Calculated properties

B32 LiIn was studied in HSE06, where its ΔHf equals -0.3 eV per atom.

Within MS2, Sr2Si5N8 (space group Pmn21, orthorhombic) is found to have a volume per atom of 12 Å³/atom.